DFT results

DFT-r2SCAN run on Pt3 S1 Se4 Te1 (P3m1), selenium-site bismuth (site 4 of 4), 1 in 16 finished: electronic density of states near the Fermi level (within about 0.4 eV) = 0.254 states/eV per atom